{"compound": "Zr3N3SF", "space_group": "Cmcm, No. 63", "method": "r²SCAN", "calculated band gap [eV]": 2.42}
{"compound": "DyMgCu2", "space_group": "Fm-3m, No. 225", "method": "PBE", "V/N [A^3/atom]": 18.4}
{"compound": "Mn3PdRh2Te3", "space_group": "Imm2, No. 44", "method": "r²SCAN", "ρ [g/cm³]": 8.01, "E_hull (compound itself excluded from the hull) [meV/atom]": 43, "cohesive energy [eV atom⁻¹]": 3.96, "electronic density of states at the Fermi level N(EF) [per eV per atom]": 0.33}
{"compound": "Fe12PtN4", "space_group": "Im-3, No. 204", "method": "a learned potential, which relaxed it where DFT didn't", "volume from machine-learning force field relaxation without DFT refinement [A^3/atom]": 10.93, "MLIP formation energy of the MLIP-relaxed structure [eV atom⁻¹]": 0.029, "MLIP E_hull (MLIP-relaxed structure) [meV/atom]": 110}
{"compound": "Ra2BaWO6", "space_group": "Fm-3m", "method": "HSE06", "calculated smallest direct band-gap energy Eg,dir [eV]": 4.10}
{"compound": "EuMgF4", "space_group": "Cmcm", "method": "r²SCAN", "V/N [A^3/atom]": 13.4}
{"compound": "BaMgH4", "space_group": "Cmcm, No. 63", "method": "HSE06", "V/N [A^3/atom]": 13.4}
{"compound": "LaNi2Al3", "space_group": "Cmcm, No. 63", "method": "r²SCAN", "shear modulus [GPa]": 61, "Young's modulus (Y) [GPa]": 154}
{"compound": "Zn(OH)2", "space_group": "P2_12_12_1, No. 19", "method": "G0W0 with spin-orbit coupling", "calculated band gap [eV]": 6.16}
{"compound": "U3N5", "space_group": "R-3m, No. 166", "method": "r²SCAN", "ρ [g/cm³]": 12.42, "cohesive energy [eV atom⁻¹]": 6.65, "electronic density of states at the Fermi level N(EF) [per eV per atom]": 0.57}
{"compound": "YMg3NiSi", "space_group": "Cmcm", "method": "PBE", "magnetic moment [μB per atom]": 0.00}
{"compound": "CoNi3Be4", "space_group": "P4/mmm, No. 123", "method": "r²SCAN", "ρ [g/cm³]": 6.55, "E_hull (compound itself excluded from the hull) [meV/atom]": -20, "cohesive energy [eV atom⁻¹]": 4.66, "electronic density of states at the Fermi level N(EF) [per eV per atom]": 0.16}
{"compound": "Ti2V4H13", "space_group": "Amm2, No. 38", "system": "species: H2, start: crystal", "method": "r²SCAN", "remark": "the crystal is unstable", "energy cost of H2 loss [eV per molecule]": -1.40}
{"compound": "BaP2O6", "space_group": "P1, No. 1", "method": "r²SCAN", "formation energy [eV atom⁻¹]": -2.71}
{"compound": "BiPtBr", "space_group": "P2_13, No. 198", "method": "r2SCAN+rVV10", "ρ [g/cm³]": 10.55, "E_hull (compound itself excluded from the hull) [meV/atom]": 342, "cohesive energy [eV atom⁻¹]": 3.52, "electronic density of states at the Fermi level N(EF) [per eV per atom]": 0.43}
{"compound": "MgCdB2O5", "space_group": "P1", "method": "r²SCAN", "ρ [g/cm³]": 4.32, "E_hull (compound itself excluded from the hull) [meV/atom]": 34, "cohesive energy [eV atom⁻¹]": 5.68}